First-principles data

Co5B16 in Pmma by r²SCAN → K0 275 GPa
Ni2SbTe in No. 187 by PBEsol → mean atomic volume 17.3 Å^3/atom
Rb2As3 in No. 69 by r²SCAN → E_f -0.55 eV/atom
RhSbAs in No. 14 by HSE06 → theoretical band gap Eg 0.59 eV [experiment: band gap = 0.4 eV (ceramic, 300 to 500 K, thermal gap, approximate, resistivity vs temperature)]